Computed values

[DFT (r2SCAN)] Ca4Ni2CuC5 (C2/m): average Bader volume of Ca = 13.9 Å^3, average Bader volume of Ni = 19.7 Å^3, average Bader volume of Cu = 17.9 Å^3, average Bader volume of C = 15.3 Å^3
[DFT (r2SCAN)] K2Sb4O11 (C2/m, monoclinic): ΔE(VB1–VB2) = 0.00 eV
[DFT (r2SCAN)] Ni5Pd7 (C2/m, monoclinic): calculated band gap = 0.00 eV
[r2SCAN+rVV10] SrBi5 (Cmmm, orthorhombic): E_f = -0.26 eV per atom
[DFT (r2SCAN)] Ba2Ir3AgSn4 (P-4m2, tetragonal): unscreened free-carrier plasma energy ħω_p = 3.46 eV, lowest unscreened intraband plasma energy over electric-field directions = 2.05 eV, lowest plasmon excitation energy = 11.73 eV, negative of the ratio of the real to the imaginary part of the permittivity at 633 nm = 0.39, solar absorptance at zero transmittance = 41 %, luminous transmittance of a 10 nm thick film = 37 %
[DFT (r2SCAN)] Ho7Co4InGe12 (P4/m, tetragonal): modulus of the indium nuclear quadrupole coupling e²Qq/h = 198 MHz, highest-frequency In NQR line = 33.0 MHz
[DFT (r2SCAN)] La2Te4O11 (C2/c, monoclinic): ΔE(VB1–VB2) = 0.13 eV
[hybrid DFT (HSE06)] wurtzite LiBr (P63mc): calculated smallest direct gap = 6.15 eV, calculated Eg (with SOC) = 5.99 eV, calculated min. direct gap (incl. SOC) = 5.99 eV [lab value: LiBr (NaCl structure, Fm-3m): band gap 7.95 eV, band gap 7.6 eV]
[DFT (r2SCAN)] Ca5Ge2Si (I4/mcm): solar absorptance at zero transmittance = 57 %, luminous transmittance of a 10 nm thick film = 22 %, width of the hyperbolic region = 0.00 eV, mean imaginary part of the interband dielectric function from 800 to 2500 nm = 5.9
[r2SCAN+rVV10] CsLiBa2I6 (R3, rhombohedral): Cs-site Vzz = 4.53 ×10²¹ V/m², (Vxx − Vyy)/Vzz at the Cs site = 0.00, modulus of the cesium nuclear quadrupole coupling e²Qq/h = 0.376 MHz, highest-frequency Cs NQR line = 0.081 MHz, Li-site Vzz = 0.00 ×10²¹ V/m²
[r2SCAN shifted to the HSE06 gap] PbIr4S8 (C2, monoclinic): calculated offset of the absorption onset above the band gap = 0.73 eV, optical absorption edge at 10 μm⁻¹ (direct transitions only) = 1.82 eV, direct-transition absorption coefficient α(589 nm) = 11 per μm, ideal solar cell efficiency η (thickness L = 0.5 μm, direct absorption) = 8.7 %
[DFT (r2SCAN)] WMnCoIr (Pmmm, orthorhombic): dNN(Co–Ir) = 2.63 Å, dNN(W–Mn) = 2.63 Å
[DFT (r2SCAN)] Zr2Ni2Pd2InAl (P-4m2, tetragonal): Ni-site Vzz = -0.44 ×10²¹ V/m², (Vxx − Vyy)/Vzz at the Ni site = 0.49, modulus of the nickel nuclear quadrupole coupling e²Qq/h = 1.74 MHz, highest-frequency Ni NQR line = 0.904 MHz, Pd-site Vzz = 1.50 ×10²¹ V/m², (Vxx − Vyy)/Vzz at the Pd site = 0.02
[r2SCAN+rVV10] Sr2GeSe3 (C2/c, monoclinic): E_f = -1.60 eV per atom
[DFT (r2SCAN)] CaCu6Sb4 (P-6): calculated band gap = 0.00 eV
[DFT (r2SCAN)] MnNiAs4 (P2/m, monoclinic): largest sphere-integrated spin magnetic moment = 3.05 μB